Compound & Symmetry & System & Method & Remark & Result & experiment \\
\hline
tetragonal ReGe2 & I4/mmm & - & PET-MAD-S 1.6 (machine-learned potential) & - & B0 142 GPa & - \\
GaSbSe2Te & - & sheet, +4.5% biaxial strain in its plane & rSCAN & - & E_strained − E_unstrained 31.61 meV atom⁻¹; mean in-plane 2D stress (positive = tensile) 3.722 N/m & - \\
tetragonal PtAu & P4/mmm & +0.5% isotropic strain within the (110) plane & PBEsol & - & (110) out-of-plane strain -0.804 % & - \\
monoclinic FeNiB2 & P2_1/c & - & PBE & - & magnetic moment 0.05 Bohr magnetons per atom & - \\
monoclinic Zn4Te3S & Cm & P1-type order, 46% pairs of dissimilar atoms & PBEsol & - & ρ 5.525 g cm⁻³; nearest-neighbor distance averaged over all atoms 2.462 angstrom; unit-cell parameter a 13.64 angstrom; lattice constant b 8.296 angstrom; c lattice constant 9.903 angstrom; β (conventional cell) 133.5 degrees & - \\
orthorhombic RuNbO4 & Cmmm & - & PBEsol & - & cell volume per atom 11.0 Å³/atom & - \\
V4Sn2O9F2 & C2/m & - & r2SCAN & - & highest spin moment of any atom 1.160 Bohr magnetons & - \\
hexagonal Na5AgTe3 & P-62m & - & HSE06@PBE & - & theoretical energy gap 1.35 eV & - \\
In3GaN4 & C2/m & - & GFN1-xTB (tight binding) & - & cell volume per atom 13.4 Å³/atom & - \\
orthorhombic Fe2PtNi5 & Pmmm & - & MS2 & - & magnetic moment 1.32 Bohr magnetons per atom & - \\
trigonal Ga6P5As & P3m1 & - & HSE06@PBE & - & theoretical energy gap 1.67 eV & - \\
W2TiVO8 & Immm & +1.2% biaxial strain in the (001) plane & PBE & not the ground state & longest V bond length in the first coordination shell 2.051 angstrom; (001) out-of-plane strain -0.416 % & - \\
cubic MgCr4O8 & F-43m & - & PBE & doubtful & DOS near EF (about ±0.4 eV) 0.512 states/eV per atom; spin polarization ratio near the Fermi energy 99.93 % & - \\
orthorhombic HfZr3O8 & C222 & -1.5% isotropic strain within the (100) plane & PBE & doubtful & hole effective mass mh* harmonically averaged over directions 1.920 mₑ & - \\
L12 MnPt3 & Pm-3m & under an applied pressure of 3 GPa & PBE & - & DOS near EF (about ±0.2 eV) 0.809 states/eV per atom; Fermi-surface average of vF 4.106 10⁵ m/s; spin polarization ratio near the Fermi energy 24.59 %; highest spin moment of any atom 3.783 Bohr magnetons & MnPt3 (Pm-3m) at ambient pressure: ordered moment = 3.72 μB (for Mn, Mn site, incompletely ordered alloy, polarized neutron diffraction) \\
GeSe & - & sheet, +1.5% biaxial strain in its plane & HSE06 & - & ionisation energy 5.01 eV & - \\